Computed values

- (110)-oriented B2 AlPd surface, 8.6 Å film: DFT (PBEsol) γ_surf 1.4 J/m2
- (100)-oriented monoclinic gallium sesquioxide surface, 12.1 Å film: PET-OMat-S+D3(BJ) (machine-learned potential) γ_surf 0.7 J/m2
- (112̄0)-oriented IrRu surface (R3̄m, no. 166), 8.1 Å film: PET-OMAD-S (machine-learned potential) γ_surf 3.2 J/m2
- (001)-oriented rock-salt stannous selenide surface (Fm3̄m, no. 225), 15.1 Å film: DFT (PBE) γ_surf 0.2 J/m2
- GaAlO3 (R-3), (10-11) surface, 12.2 Å film: DFT (PBE) γ_surf 1.6 J/m2
- (010)-oriented VWO₄ surface (Cmmm, no. 65), 3.4 Å film: PET-OMat-S (machine-learned potential) γ_surf 1.0 J/m2
- MgO (P42/mnm), (100) surface, 5.6 Å film: r2SCAN+D4 (remark: doubtful: it includes the strain energy of another functional's geometry) γ_surf 0.9 J/m2; vs experiment: MgO (phase not stated): surface energy 1.2 J/m² ((100) face, 77 K, effective fracture surface energy, in liquid N2, cleavage)
- (001)-oriented cubic dititanium carbide surface, 4.3 Å film: SevenNet-0 (machine-learned potential) γ_surf 1.8 J/m2